chalcopyrite LiInTe₂
functional: G0W0 with spin-orbit coupling
theoretical energy band gap: 2.44 eV
measured: band gap = 1.5 eV (tetragonal, direct)